Crystal  Theory  Remark  log10(kf/s⁻¹) at 200 °C  log10(kf/s⁻¹) at 300 °C  log10(kf/s⁻¹) at 400 °C  lg(k_rev/s⁻¹) at 300 °C, site-normalised, unit coverages
dissociation of adsorbed CH3CH2C into adsorbed CH3CHC and H on Rh(100)  harmonic transition-state theory on r2SCAN+rVV10//rev-vdW-DF2  the same calculation in rev-vdW-DF2 missed its lab check on barriers  8.0  8.9  9.5  7.4